Calculations on the (110) surface plane of diamond cubic Si (11.5 Å layer with hydrogen surface passivation) with GGA-PBEsol yield a slab thickness between the outermost non-H nuclei of 9.581 Å and a minimum pair distance r_min (H atoms omitted) of 2.345 Å.